Calculated properties

DFT-r2SCAN gives the (100) surface of Mg2SnO4 (Pbam) (13.0 Å film) an ionization potential (IP) of 6.77 eV.

DFT-PBEsol gives a P atom occupying a S lattice site (P_S) in tungsten disulfide (#194) (1 in 16) (remark: doubtful: it includes the strain energy of another functional's geometry) a substitution energy of 1.79 eV.

DFT (LDA) gives the (0001) surface of BaPb3 (R-3m) (22.6 Å film) an average distance from each atom to its closest neighbor of 3.319 Å, a separation of the film's two opposite outermost atomic planes of 19.46 Å and a separation of the closest pair of atoms of 3.164 Å.

DFT-PBE predicts that the (010) surface of TiMoSi2 (P21/m) (8.0 Å film) has a density of states within about 0.2 eV of the Fermi energy of 0.810 states/eV per atom.

DFT-PBE predicts that the pyrite-type magnesium ditelluride(111) surface (12.3 Å film) has an ionization potential (IP) of 5.58 eV.

DFT-PBEsol predicts that the nickel(001) surface (8.7 Å film) has a specific surface energy of 2.63 J m-2. In the lab, Ni (Fm-3m) shows a mean surface energy of 1.81 J/m² (solid-vapor, at the melting point).

PBEsol+D3 predicts that the CuPt-ordered In₂AsSb(11-20) surface (8.9 Å film) has an ionization potential (IP) of 4.65 eV.

DFT-PBE gives a neutral missing Si atom (v_Si) (site 2 of 2) in HfSi₃O₈ (#12) (24-atom cell) a computed occupied-unoccupied gap of 0.000 eV.